First-principles data

Calculations on a Mn_{Ga}-Be_{i} pair in GaN (q = +2, S = 2, approx. Cs point group) with PBEsol on HSE06 geometries yield a summed spin population Σρ(Be) of 0.02 electrons, a summed spin population Σρ(Ga) of 0.14 electrons, a summed spin population Σρ(Mn) of 3.60 electrons and a summed spin population Σρ(N) of 0.24 electrons. With PBEsol on HSE06 geometries, we obtain for a Be_{Si}-O_{i} pair in 4H-SiC (4H polytype, quasi-cubic silicon site, -1 charge state, spin-1/2, approximately Cs symmetry) a summed spin population Σρ(Be) of 0.01 electrons, a summed spin population Σρ(C) of 0.80 electrons, a summed spin population Σρ(O) of 0.09 electrons and a summed spin population Σρ(Si) of 0.10 electrons. With hybrid DFT (HSE06), we obtain for a Be_{C}-S_{C} pair in cubic diamond (C) (q = -1, S = 1/2, approximate Cs symmetry) a summed spin population Σρ(Be) of 0.01 electrons, a summed spin population Σρ(C) of 0.71 electrons and a summed spin population Σρ(S) of 0.28 electrons.